MgTe (magnesium telluride) [P-6m2], (21-31) surface plane by r2SCAN (remark: perhaps lowered by a distortion) -> E_surf 0.14 J m⁻²
Ca2Pb2ZrTi3O12 [P1], (001) surface by r2SCAN -> E_surf 0.97 J m⁻²
(001) CuAlGeSiAs4 surface [I-4] by r2SCAN (remark: may be polar) -> E_surf 0.92 J m⁻²
(111) GdY3O6 surface [Ia-3] by r2SCAN -> E_surf 1.04 J m⁻²